Within the Bethe-Salpeter equation (on r²SCAN's bands), trigonal CoNa₂O₈RbV₂ [P3̄m1] is found to have a binding energy of the lowest singlet exciton by the Bethe-Salpeter equation of 1.770 eV, a height of the first bright exciton above the lowest singlet of 1109 meV, a separation of the lowest singlet from the first that isn't dark of 1109 meV and a height of the lowest singlet exciton above the lowest triplet of 640.6 meV.
monoclinic B₄CoGd₂Os [P2₁/m] was studied in r2SCAN, where its volume equals 12.3 Å³/atom.
Within r²SCAN+rVV10, cubic AsCsRbTe₃Tl [P2₁3] is found to have a volume of 40.1 Å³/atom.
tetragonal Al₁₀Rh₃Si₄Sr₂ [I4/mmm] was studied in r²SCAN, with independent particles, where its film's extinction coefficient k at 365 nm equals 2.78 and its film's refractive index n at 365 nm equals 2.58.
A (010)-oriented surface of orthorhombic HfNTa₂ [Immm] was studied in r²SCAN+rVV10, where its work function equals 4.16 eV.
Within r²SCAN+rVV10, monoclinic Cd₂K₂Te₃ [C2/c] is found to have a bulk modulus of 22 GPa.
A (001)-oriented surface of monoclinic As₅Ge₂Si₅ [P2/m] was studied in r2SCAN, where its surface energy equals 0.24 J/m2.
cubic Br₂O₃Si₂ [I2₁3] was studied in r2SCAN, where its formation energy equals -2.22 eV/atom.
Within r2SCAN, orthorhombic BaO₉Ti₄ [Pmmn] is found to have a volume of 12.4 Å³/atom.
trigonal CaO₆Ru₂ [P3̄1m] was studied in r²SCAN, quasi-harmonic to first order, where its mean linear thermal expansion at 300 K by r2SCAN equals 6.5 10⁻⁶/K, its mean linear thermal expansion from 300 to 1000 K by r2SCAN equals 7.8 10⁻⁶/K, its mean Grüneisen parameter at 300 K by r2SCAN equals 0.76 and its thermal pressure coefficient at 300 K by r2SCAN equals 1.86 MPa/K.
rhombohedral In₅O₁₂Sc₃ [R3̄] (temperature: 300) was studied in r2SCAN, where its lattice thermal conductivity in its best direction at 300 K by the Boltzmann equation in r2SCAN equals 8.78 W/(m K), its mean lattice thermal conductivity with one isotope of each element at 300 K by the Boltzmann equation in r2SCAN equals 8.68 W/(m K), its share of the heat-carrying phonons' scattering that is by four-phonon collisions at 300 K by the Boltzmann equation in r2SCAN equals 2.6 %, its free path beyond which half of the heat is carried at 300 K by the Boltzmann equation in r2SCAN equals 110.4 nm, its lattice thermal conductivity along a at 300 K by the Boltzmann equation in r2SCAN equals 8.63 W/(m K) and its lattice thermal conductivity along b at 300 K by the Boltzmann equation in r2SCAN equals 8.63 W/(m K).
Within r2SCAN, orthorhombic Bi₅Ga₄O₁₁ [Pmc2₁] (wavelength: 555, thickness: 200) is found to have a contrast of the reflectance between polarisations at 555 nm of 14 points.
Within r2SCAN, a (103)-oriented surface of tetragonal BeMn₂Ni [P4/nmm] is found to have a work function of 3.94 eV.
tetragonal Si₂Tc₆Y [I4/mmm] was studied in r²SCAN+rVV10, where its density equals 8.65 g/cm³, its cohesive energy equals 6.37 eV/atom and its states at Fermi level equals 0.644 per eV per atom.
The (001) surface of CsNi2CoO6 [Cmcm] (no spin) was studied in r²SCAN+U, where its surface energy equals 0.35 J/m2.
A (001)-oriented surface of orthorhombic As₂BaZn₂ [Pnma] was studied in r²SCAN+rVV10, where its surface energy equals 0.83 J/m2.
Within r2SCAN, cubic Hf₃N₄ is found to have a lattice thermal conductivity in its best direction at 300 K by the Boltzmann equation in r2SCAN of 6.65 W/(m K).
Within HSE06 with independent particles, rhombohedral MgNiO₃ [R3̄] (wavelength: 193) is found to have an absorption coefficient at 193 nm on HSE06's bands of 105.50 per μm, an electronic permittivity by independent particles on HSE06's bands of 6.11 and a Abbe number on HSE06's bands of 7.4.
KNi2CoO6 [P1] was studied in r²SCAN+U, where its net magnetic moment equals 0.00 μB/atom.
Within PBEsol, tetragonal Os₅Ti₆Zn [P4/mmm] is found to have a shear modulus of 126 GPa and a Young's modulus of 321 GPa.
Within r2SCAN, Cs4Hg3ZnIn4Te12 [C2/c] is found to have a net magnetic moment of 0.00 μB/atom.
Within r²SCAN+rVV10, orthorhombic As₄CdGa₂Ge [Pmn2₁] is found to have a lattice thermal conductivity along a at 300 K by the Boltzmann equation in r2SCAN of 11.13 W/(m K), a lattice thermal conductivity along b at 300 K by the Boltzmann equation in r2SCAN of 10.47 W/(m K), a lattice thermal conductivity along c at 300 K by the Boltzmann equation in r2SCAN of 10.89 W/(m K), a free path beyond which half of the heat is carried at 300 K by the Boltzmann equation in r2SCAN of 217.0 nm, a mean lattice thermal conductivity with one isotope of each element at 300 K by the Boltzmann equation in r2SCAN of 11.01 W/(m K) and a share of the heat-carrying phonons' scattering that is by four-phonon collisions at 300 K by the Boltzmann equation in r2SCAN of 10.4 %.
Within r2SCAN, monoclinic La₂LuO₁₂V₃ [C2/c] is found to have a volume of 12.7 Å³/atom.
trigonal Cs₂H₃Rb [P3̄m1] was studied in r2SCAN, where its shear modulus equals 10 GPa and its Young's modulus equals 24 GPa.